First-principles data

CHGNet 0.3.0 (machine-learned potential) gives high quartz (silica) an energy relative to the P3221 structure of 0.79 meV/atom.